## Sc2GaN3 (P-3m1)
GW (G0W0@PBE) results
theoretical min. direct gap: 3.022 eV

## B2GaP3 (I-4m2)
HSE06@PBE results
theoretical min. direct gap: 1.255 eV